Computed values

Hg7P6Br4 (P21/c) by r²SCAN → gap slope with pressure 62.8 meV/GPa, theoretical gap slope with log volume -2.18 eV, theoretical least direct gap slope with log volume -2.18 eV, hydrostatic bulk modulus 34.7 GPa